| crystal | space group | system | theory | remark | result |
|---|---|---|---|---|---|
| Bi5TiLa3 | P6_3/mcm, #193 | dilute Mg impurity | r2SCAN+rVV10 | it replaces Ti | heat of solution at saturation 0.27 eV; change of volume 7.3 Å³ per solute atom |
| L10 MnIr | P4/mmm | dilute Sn solute | DFT-r2SCAN | it replaces Ir | heat of solution at saturation 0.08 eV; change of volume 8.5 Å³ per solute atom |
| niobium nitride | Fm-3m, #225 | dilute Ga impurity | DFT-r2SCAN | it replaces Nb | heat of solution at saturation 1.66 eV; change of volume -1.5 Å³ per solute atom |
| rock-salt ScSe | Fm-3m | dilute Si solute | DFT-r2SCAN | it replaces Se | heat of solution at saturation 0.04 eV; change of volume 2.9 Å³ per solute atom |
| RuIr3O8 | Immm | dilute Cu solute | DFT-r2SCAN | it replaces Ru | heat of solution at saturation 0.75 eV; change of volume -1.1 Å³ per solute atom; solute moment -0.8 μB |
| Hf4ScN5 | I4/m, #87 | dilute V impurity | DFT-r2SCAN | it replaces Hf | heat of solution at saturation 0.03 eV; change of volume -3.2 Å³ per solute atom; solute moment 1.8 μB |
| Cu2Sb-type manganese aluminum germanide | P4/nmm, #129 | dilute Sr impurity | DFT-r2SCAN | it replaces Al | heat of solution at saturation 3.30 eV; change of volume 26.0 Å³ per solute atom |
| Al8Fe5 | I-43m, #217 | dilute Mn impurity | DFT-r2SCAN | it replaces Fe | heat of solution at saturation -0.11 eV; change of volume 2.1 Å³ per solute atom; solute moment 3.0 μB |
| Cu2Sr2O5 | Pbam, #55 | dilute Co impurity | DFT-r2SCAN | it replaces Cu | heat of solution at saturation -0.24 eV; change of volume 1.8 Å³ per solute atom; solute moment 2.3 μB |
| WTe2 | Pmn21 | dilute Ge solute | r2SCAN+rVV10 | it replaces Te | heat of solution at saturation 0.66 eV; change of volume 1.1 Å³ per solute atom |
| Mo5Ge3 | I4/mcm | dilute Ga solute | DFT-r2SCAN | it replaces Ge | heat of solution at saturation -0.25 eV; change of volume 0.0 Å³ per solute atom |
| Zn20Ni2Zr | Fd-3m, #227 | dilute Si impurity | DFT-r2SCAN | it replaces Zn | heat of solution at saturation 0.38 eV; change of volume -0.6 Å³ per solute atom |